{"formula": "La2Zn2AsSbO2", "sg": "P4mm", "case": "+2.4% biaxial strain in the (001) plane, other dimensions held", "xc": "r2SCAN", "lowest q = 0 optical phonon frequency ν_opt (minus sign if imaginary) [cm^-1]": 44.35}
{"formula": "NaGaSbH", "sg": "P3m1, #156", "xc": "HSE06", "theoretical bandgap energy [eV]": 1.45}
{"formula": "Sr2PbSiCl2", "sg": "C2/c", "xc": "PBEsol", "remark": "doubtful: it relaxed to a cell whose proportions differ from the given one's by over 8%", "formation energy per atom [eV atom⁻¹]": -1.25}
{"formula": "BaMg4Ge2Si", "sg": "P4/mmm", "xc": "PBEsol", "remark": "without LO-TO splitting", "top zone-centre optical mode [cm^-1]": 287}
{"formula": "ZrTiPt", "sg": "I4mm, #107", "xc": "TASK", "DOS near E_F (about ±0.2 eV) [states/eV per atom]": 0.496, "⟨v_F⟩ [10⁵ m/s]": 5.488}
{"formula": "Nb₂CrMn", "sg": "Fm-3m, #225", "xc": "LDA", "cell volume per atom [Å^3/atom]": 13.8}
{"formula": "Au2ZnSiS2Te2", "sg": "C2", "xc": "B3LYP", "theoretical bandgap energy [eV]": 1.82}
{"formula": "CsZnCdBO₃Cl₂", "sg": "R3, #146", "xc": "PBEsol", "electron band mass [m0]": 0.52}
{"formula": "Ba₂GeSe₄", "sg": "Ama2, #40", "case": "-0.8% equibiaxial strain in (001)", "xc": "OFR2", "theoretical minimum direct band gap [eV]": 2.087}
{"formula": "In2Sb2S3Se3", "sg": "R3m", "case": "+1% biaxial strain in the (0001) plane", "xc": "HSE06+D3(BJ)", "theoretical minimum direct band gap [eV]": 1.347, "E_strained − E_unstrained [meV per atom]": 1.770, "⟨σ_∥⟩ (tension positive) [GPa]": 1.196}
{"formula": "SrPbBrCl₃", "sg": "Pmm2, #25", "xc": "AM05", "remark": "doubtful: the cell and its end members may not have kept one structure", "enthalpy of mixing ΔH_mix from the P4/mmm end members SrPbCl₄ and SrPbBr₄ [meV per atom]": 8.307}
{"formula": "Sn3S2Se4", "sg": "P-3m1", "xc": "HSE06", "theoretical bandgap energy [eV]": 1.35}